First-principles data

1. 4H-SiC, H–B defect pair (H_i–B_Si), 4H polytype, charge -1, spin 1/2, on the hexagonal site of Si, about C3v symmetry, nucleus: Si with 4 C at 1.87 to 1.91 Å, 2.55 Å from the atom with the most spin, mean of 3 alike: r²SCAN on HSE06 geometries ∫(ρ↑ − ρ↓) dV over the atom's Voronoi cell 0.048 electrons
2. wurtzite ZnO in P63mc, Cu on Zn's site next to N on O's site, charge 0, spin 1, about C1 symmetry, nucleus: Cu with 1 N at 1.82 Å and 3 O at 1.98 to 2.02 Å, part of the defect and with the most spin: r²SCAN on HSE06 geometries ∫(ρ↑ − ρ↓) dV over the atom's Voronoi cell 0.751 electrons